compound; symmetry; system; theory; remark; result
amorphous In-Ga-O with In:Ga = 1:1; -; In atom (bonded to 5 O at 2.03 to 2.32 Å) (the lower in coupling of 2 such), quenched sample no. 7, free of defects; HSE06 on r²SCAN geometries; "such values missed their lab check, which had only other elements; a learned potential made the glass"; C_Q(¹¹⁵In) -137 MHz
monoclinic hafnia; P2_1/c; defect pair of Zr substituting for Hf and Sc substituting for Hf, charge 0, spin 1/2, about C1 symmetry, nucleus: O with 3 Hf at 2.04 to 2.18 Å, 2.71 Å from the atom with the most spin; r²SCAN on HSE06 geometries; -; Voronoi spin population of the atom 0.069 electrons
amorphous In-Ga-O with In:Ga = 1:2; -; O atom (bonded to 2 In and 2 Ga at 1.91 to 2.39 Å), quenched sample no. 3, free of defects; DFT-r2SCAN; "such values missed their lab check; a learned potential made the glass"; "NQCC C_Q for ¹⁷O 2.83 MHz; η (EFG) 0.08"
bare Ir(111); -; "N atom (in C6H18N3Ti; bonded to 2 C and Ti) of the adsorbed product of the step Ti(NMe2)4 → Ti(NMe2)3* + NMe2*, coverage 0.98 per nm²"; r²SCAN+rVV10; the product may have lower forms; "d_min(N–C) 1.44 angstrom; distance from N to its farthest bonded C neighbor 1.45 angstrom; bond length d(N-Ti) 1.92 angstrom; z coordinate relative to the highest non-hydrogen atom of the slab without adsorbate 3.7 angstrom"
adsorbate-free Pd (111) facet; -; S atom (bonded to H and C, and to 2 Pd of the surface) of intact adsorbed EtSH, adsorbed at a surface density of 0.95 × 10¹⁴ per cm²; r²SCAN on r²SCAN+rVV10 geometries; -; "S Bader charge (ground state) 0.06 e; Bader charge of S with the core hole (hole charge included) -0.12 e; adsorbate Bader electron gain in the core-hole state (overstates charge transfer) 0.77"
non-crystalline GeS2; -; one NH3 molecule, at the top of the barrier in one periodic cell's bottleneck, closest contact 2.60 Å between H of the gas and S of the glass, opening centred 2.67 Å from the nearest atom of the undisturbed structure; r²SCAN+rVV10; "a learned potential made the glass; one of the path's saddles is unconfirmed, so the barrier may be too low; a lower path may be missing"; "net Bader charge on the molecule 0.01 e; maximum intramolecular bond distance 1.021 angstrom; Δr_max of the host atoms 0.68 angstrom; glass strain energy 0.20 eV"
AlH(CH3)2 adsorbate on Al-terminated Al3Ta(110) bearing 17.9 Ta atoms nm⁻²; -; 1.4 nm² surface supercell; RPBE//rev-vdW-DF2; "the same calculation in rev-vdW-DF2 missed its lab check on clean surfaces; it may split as it lands"; "adsorption energy ΔE_ads (exothermic negative) -2.58 eV; change in adsorption energy relative to the clean surface (positive = weaker binding) -1.56 eV"
rupture of the Si–N linkage upon OH⁻ attack on Si(NH2)3–NH2 (a molecular model of silicon nitride) in aqueous media; -; explicit solvation by 2 further H2O, 1 mol dm⁻³ etchant, by an associative mechanism; ωB97M-V/SMD//B3LYP-D4; this method missed its lab check; "Gibbs energy change ΔG for forming the prereaction complex from the separated reactants at 25 °C 26.6 kJ/mol; G(TS1) − G(separated reactants) for Si–O bond formation with H transfer at 25 °C 71.3 kJ/mol; ΔG for forming the first intermediate, an adduct, from the separate reactants at 25 °C 41.2 kJ/mol; Gibbs free energy of the second intermediate (adduct) relative to the separated reactants at 25 °C 26.4 kJ/mol; Gibbs energy ΔG of the Si–N bond-breaking transition state TS3 at 25 °C referenced to infinitely separated reactants 30.8 kJ/mol; ΔG_PC relative to isolated reactants (T = 25 °C) -30.4 kJ/mol"
GaN in the flat-layer P6_3/mmc-type hexagonal structure (planarity imposed), with Mg on 16.7% and Sn on 16.7% of cation sites; -; unstressed, disorder represented by a single Ga32Mg8Sn8N48 quasirandom cell; DFT-PBEsol; not checked against measurements; "a 3.417 angstrom; lattice constant c 4.667 angstrom"
the reaction TiBr4* → TiBr3* + Br* on Si-terminated C54-TiSi2(111) precovered with 17.6 H per nm²; -; 1.36 nm² cell; r²SCAN+rVV10//rev-vdW-DF2; "the same calculation in rev-vdW-DF2 missed its lab check on clean surfaces' barriers; the surface itself rearranges; an adsorbed state may be short-lived; the layer has a lower arrangement that the search missed; the search may have missed a lower arrangement of the layer; may include a further rebuilding of the surface"; energy barrier for the surface reaction from the adsorbed initial state 0.72 eV
lone Cr adatom on stepped Ag(111) at the B step (triangular microfacet); -; -; RPBE; the same calculation in r2SCAN+rVV10 missed its lab check on barriers; "E_a for hopping on the upper terrace 0.028 eV; E_a for hopping along the step foot 0.223 eV; hopping barrier for interlayer transport down the step, measured from the upper-edge site 0.357 eV; Ehrlich–Schwöbel barrier via hopping (saddle-point energy at the step minus that on the terrace) 0.316 eV; E_ex for descent of the step (from the upper edge) 0.104 eV; saddle-point energy for step descent by exchange relative to the terrace-diffusion saddle point 0.062 eV"
bare InAs(110); -; "surface As atom (bonded to H and 3 In; 0.4 Å below the adsorbate-free surface's top heavy atom) beside the adsorbed product of the step H2S → SH* + H* (H2S dissociates at a bond to H), coverage 0.64 per nm²"; r²SCAN on r²SCAN+rVV10 geometries; the product may have lower forms; "As Bader charge (ground state) -0.34 e; Bader charge of As with the core hole (hole charge included) -0.40 e"
thermal ALD of Pt on Pt(111) from Pt(CH3)3Cp, then H2O; -; doses: 10 Pa for 2 s then 100 Pa for 10 s, with 5 s purges; a mean-field microkinetic model on r²SCAN+rVV10//rev-vdW-DF2 (worse than guessing on published processes); "this model missed its lab check; the precursor already loosens a ligand as it lands; the model has no sink for the precursor's carbon, so any that stays limits growth; no growth of Pt, with solid C favoured; that may be false, as this functional puts deposition too far uphill; not yet steady"; net number of Pt atoms deposited per unit area per cycle at 100 °C 0.00 atoms/nm²
HZO; Pc; defect pair of N substituting for O and Al substituting for Zr, polar orthorhombic phase, Hf and Zr in alternate (001) planes, charge -1, spin 1/2, on the O site with 1 Hf and 2 Zr at a mean 2.11 Å, about C1 symmetry, nucleus: Al with 5 O at 1.92 to 2.06 Å and 1 N at 1.97 Å, part of the defect, 1.97 Å from the atom with the most spin; DD-PBE0 on HSE06 geometries; -; "aluminum-27 nuclear quadrupole coupling eQV_zz/h -6.35 MHz; Voronoi spin population of the atom -0.003 electrons"
aqueous cleavage of the Si-As bond of SiH2(OH)-AsH2 (a cluster model of arsenic-doped silicon) by HF2⁻ with NH4⁺; -; associative mechanism, not the lowest pathway located, 3 additional explicit waters, preformed etchant complex at 1 mol/L; ωB97M-V/C-PCM//B3LYP-D4; this method missed its lab check; ΔG‡(25 °C, largest rise from reactants or any earlier minimum) 64.2 kJ/mol
amorphous Ga2O3 (a-Ga2O3); -; "O atom (bonded to 3 Ga; 2.08 Å from the defect) at an O vacancy with one H 2.3 Å away (charge -1; as H on metal; the missing O was bonded to 3 Ga; the metals nearest to the vacant site are Ga at 1.0 Å, Ga at 1.7 Å, Ga at 3.0 Å, Ga at 3.5 Å and Ga at 3.6 Å)"; LAK on r²SCAN geometries; "such values missed their lab check; a learned potential made the glass; metals trap two of the electrons; includes a lasting rearrangement of the glass"; NQCC C_Q for ¹⁷O 5.56 MHz